First-principles data

With r2SCAN+rVV10, we obtain for Yb-doped polar orthorhombic Hf0.5Zr0.5O2 (Pca2₁) with Yb on 12.5% of cation sites and charge-compensating vacancies on 3.12% of O sites (zero pressure, one Hf14Zr14Yb4O62 SQS) an effective coordination number (ECN) of Yb of 6.7, a mean bond length around Yb of 2.261 Å, an effective coordination number (ECN) of Hf of 6.5, a mean bond length around Hf of 2.121 Å, an effective coordination number (ECN) of Zr of 6.6 and a mean bond length around Zr of 2.142 Å. With r2SCAN+rVV10, we obtain for ZrO2 in the tetragonal P42/nmc structure with Yb replacing 18.8% of the cations, charge-balanced by vacancies on 4.69% of the O sites (zero pressure, one Zr26Yb6O61 SQS) (remark: nearer to cubic than to tetragonal) an effective coordination number (ECN) of Yb of 7.7, a mean bond length around Yb of 2.298 Å, an effective coordination number (ECN) of Zr of 6.8, a mean bond length around Zr of 2.155 Å, an effective coordination number (ECN) of O of 3.6 and a mean bond length around O of 2.178 Å. Calculations on tetragonal (P42/nmc) HfO2 with Yb on 18.8% of the cation sites and compensating vacancies on 4.69% of the O sites (stress-free, one quasi-random Hf26Yb6O61 cell) with r2SCAN+rVV10 (remark: the tetragonal cell is distorted, and is tetragonal only on average; nearer to cubic than to tetragonal) yield an effective coordination number (ECN) of Yb of 7.4, a mean bond length around Yb of 2.287 Å, an effective coordination number (ECN) of Hf of 6.8, a mean bond length around Hf of 2.140 Å, an effective coordination number (ECN) of O of 3.6 and a mean bond length around O of 2.161 Å.